Simulation summary

Task: estimate the B3LYP-D4/C-PCM with 12 explicit outer waters result for [Sn(H₃SiO₄)₂(H₂O)₂](aq) (seesaw, singlet, ligand bound by 2 O, protonated at O ×6; ligand, in any protonation state: silicate).
Answer: Sn–O(ligand) distance (mean) 2.120 angstrom, mean Sn–O(water) bond distance 2.599 angstrom, number of hydrogen bonds donated to outer-sphere water molecules 7 and count of accepted hydrogen bonds from outer-sphere water 5